Computed values

Within rigid-ion Morse (force field), TiSiO4 (space group C2) (+0.5% biaxial strain in the (001) plane) is found to have an energy relative to the unstrained cell of 0.610 meV/atom and a mean in-plane stress, positive in tension of 0.978 GPa.
Within SevenNet-l3i5 (machine-learned potential), CsKHCl (space group P4mm) (-1.2% [001] uniaxial strain) is found to have an energy relative to the unstrained cell of 0.321 meV/atom and a uniaxial stress, positive in tension of -0.245 GPa.
Within MACE-MPA-0 (machine-learned potential), ordered Sn0.1Ge0.6Si0.3 (space group Cm) (-1.2% [100] uniaxial strain) is found to have an energy relative to the unstrained cell of 1.213 meV/atom and a uniaxial stress, positive in tension of -1.392 GPa.
Within SevenNet-0 (machine-learned potential), CdZnSnO4 (space group Pmma) (ε_biax = +1.6% in the (001) plane, all other strains zero) is found to have an energy relative to the unstrained cell of 6.125 meV/atom and a mean in-plane stress, positive in tension of 4.425 GPa.
Within DFT (r2SCAN), Hf2V2Si3Ge (space group Pm) (+2.4% (001) biaxial strain) (remark: doubtful) is found to have an energy relative to the unstrained cell of 13.96 meV/atom.
Within DFT (PBE), In3V3N8 (space group P-6) (-2.4% (0001) biaxial strain) is found to have an energy relative to the unstrained cell of 10.21 meV/atom and a mean in-plane stress, positive in tension of -4.256 GPa.
Within DFT (PBEsol), PbSn4Se5 (space group I4/mmm) (-0.8% (001) biaxial strain) is found to have an energy relative to the unstrained cell of 1.736 meV/atom and a mean in-plane stress, positive in tension of -1.289 GPa.
Within DFT (LDA), Zn2NCl (space group P3m1) (+1% (0001) biaxial strain) is found to have an energy relative to the unstrained cell of 2.141 meV/atom and a mean in-plane stress, positive in tension of 2.148 GPa.
ScGe2SbTe5 (space group P3m1) (-0.5% biaxial strain in the (0001) plane) was studied in rev-vdW-DF2, where its energy relative to the unstrained cell equals 0.372 meV/atom and its mean in-plane stress, positive in tension equals -0.413 GPa.
zircon-type YAsO4 (space group I41/amd) (+1.6% uniaxial strain along [100]) was studied in DFT (PBE), where its energy relative to the unstrained cell equals 1.715 meV/atom and its uniaxial stress, positive in tension equals 2.731 GPa.
Within DFT (r2SCAN), In2BSb3 (space group P-3m1) (-2% (11-20) biaxial strain) (remark: doubtful) is found to have an energy relative to the unstrained cell of 5.442 meV/atom.
Sr2HfTiO6 (space group P4/mmm) (-2.4% biaxial strain in the (001) plane, other dimensions held) was studied in PET-MAD-S 1.6 (machine-learned potential), where its energy relative to the unstrained cell equals 22.02 meV/atom and its mean in-plane stress, positive in tension equals -12.09 GPa.
BiTaTe4 (space group Pmn21) (-1.6% biaxial strain in the (001) plane) was studied in PBE+D3(BJ), where its energy relative to the unstrained cell equals 3.857 meV/atom and its mean in-plane stress, positive in tension equals -1.324 GPa.
ordered W0.25Mo0.75S2 (space group Imm2) (-1.5% [100] uniaxial strain) was studied in PET-OMat-S+D3(BJ) (machine-learned potential), where its energy relative to the unstrained cell equals 2.595 meV/atom and its uniaxial stress, positive in tension equals -3.228 GPa.
Within DFT (PBEsol), monoclinic NaOH (space group P21/m) (ε_biax = +2.25% in the (010) plane, all other strains zero) is found to have an energy relative to the unstrained cell of 1.697 meV/atom and a mean in-plane stress, positive in tension of 1.490 GPa.
ordered Si0.75Ge0.25O2 (space group C2) (strained +3.38% in shear between [010] and [001]) was studied in rigid-ion Morse (force field), where its energy relative to the unstrained cell equals 3.111 meV/atom and its shear stress equals 2.034 GPa.